DFT results

Calculations on SrSc2TiO6 in P-3m1 with DFT-r2SCAN yield a calculated Eg^dir of 2.287 eV.